compound; symmetry; theory; mean interband ε2 from 800 to 2500 nm
HfIn3 intermetallic; I4/mmm; r2SCAN meta-GGA; 17
YPd5Sn2 intermetallic; Immm; r2SCAN meta-GGA; 34
1T-silicon ditelluride; -; r²SCAN+rVV10; 6.6
HfTiCuAu intermetallic; P4mm; r2SCAN meta-GGA; 20
BaSrAl4 intermetallic; Imm2; r2SCAN meta-GGA; 24
NdCo2As2; I4/mmm; r2SCAN meta-GGA; 25
lanthanum technetium chloride (La2Tc2Cl); P6_3/mmc; r²SCAN+rVV10; 22
calcium copper silicide (CaCu4Si2); I4/mcm; r2SCAN meta-GGA; 18
HfNiPt intermetallic; P4/nmm; r2SCAN meta-GGA; 43
Zr2MoIn intermetallic; P4/mmm; r2SCAN meta-GGA; 27
Sc6Ge2BiSe3; C2/m; r2SCAN meta-GGA; 9.1
NbPd14In intermetallic; P4/mmm; r2SCAN meta-GGA; 55
Ir2CuAl8; Immm; r2SCAN meta-GGA; 35
Hf2Ru5ZnB2; P4/mbm; r2SCAN meta-GGA; 32
YCo2 intermetallic; P6/mmm; r2SCAN meta-GGA; 25
La3Ni4In4; Immm; r2SCAN meta-GGA; 37
strontium palladium copper antimonide (SrPd4CuSb2); R-3m; r2SCAN meta-GGA; 23
lanthanum rhodium germanide (La2RhGe3); Pmm2; r2SCAN meta-GGA; 31
Au8Zn5Ga intermetallic; I-4; r2SCAN meta-GGA; 82
holmium iridium silicide (HoIrSi); Pnma; r2SCAN meta-GGA; 22
LaRuGeSi2; I4mm; r2SCAN meta-GGA; 29
barium platinum antimonide (Ba3Pt2Sb3); Cmcm; r²SCAN+rVV10; 12
hafnium cobalt ruthenium boride (HfCo2RuB); P4/mmm; r2SCAN meta-GGA; 20
PdPt2Au9 intermetallic; P4/mmm; r2SCAN meta-GGA; 16
HfAuZn intermetallic; P6_3/mmc; r2SCAN meta-GGA; 27
Pd4Au3Bi intermetallic; I4/mmm; r2SCAN meta-GGA; 42
LaY2Cu2Al7 intermetallic; R-3m; r2SCAN meta-GGA; 29
V11Ir intermetallic; Immm; r2SCAN meta-GGA; 31
ZrTiPt6 intermetallic; P4/mmm; r2SCAN meta-GGA; 25
Ta5Rh4Pd intermetallic; P4/mmm; r2SCAN meta-GGA; 30
molybdenum aluminum germanide (Mo12AlGe3); Pmmm; r2SCAN meta-GGA; 41
zinc zirconium telluride (ZnZrTe2); Amm2; r2SCAN meta-GGA; 21